DFT results

crystal; symmetry; system; functional; lowest optical phonon at the zone centre (negative if imaginary) [cm⁻¹]
Heusler FeCo2Ge; Fm-3m; -0.8% uniaxial deformation along [111]; r2SCAN; 214.8
Cd2HgMgTe4; Pmm2; -; MACE-MPA-0 (machine-learned potential); 25.80